Simulation summary

HSE06 on r²SCAN geometries predicts that an O atom (bonded to 1 In, 1 Ga and 1 Zn at 1.81 to 2.08 Å) in a-InGaZnO4 cooled at a rate of 270 × 10¹² K/s (defect-free, quenched sample 6) (remark: such values missed their lab check; a learned potential made the glass) has an oxygen-17 quadrupolar coupling C_Q of 5.16 MHz.

PBEsol predicts that the band of the Si-O stretch of O bonded to Hf and Si (mixed with the antisymmetric Hf-O stretch of O bonded to Hf and Si; Si-O stretch of OH bonded to Si; the lower in wavenumber of 2 such; one mode per cell) at the reacting site after the step O-H* + O-HfCl3* → (O)2HfCl2* + HCl (earlier: HfCl4 binds at O-H and loses Cl as HCl) on amorphous SiO2 with 4.1 OH per nm² (1.5 nm² cell) (remark: not checked against measurements; one small patch, and a learned potential made the glass; the product may have lower forms) has a surface-normal component of the infrared intensity per cell of 3.8 km/mol.